According to DFT-r2SCAN, Sr<sub>3</sub>Sn<sub>2</sub>GeF<sub>18</sub> in Immm has a mixing energy relative to SrSnF<sub>6</sub> and SrGeF<sub>6</sub> in the Fm-3m structure of 3.367 meV/atom.